DFT results

| crystal | symmetry | system | method | volume [Å³/atom] |
|---|---|---|---|---|
| La2FeZnO6 | R-3, No. 148 | at 10 GPa | CHGNet 0.3.0 (machine-learned potential) | 12 |